## gaseous Pt(OH)(acac)⁺, doublet, cation of: (acetylacetonato)(hydroxo)platinum
ωB97X-D3(BJ) results
min. Pt-O distance (centre to ligand): 1.854 angstrom
center-to-ligand d$_{max}$(Pt–O): 1.929 angstrom
O-Pt-O bond angle (min.): 93 degrees
widest O–Pt–O angle: 171 degrees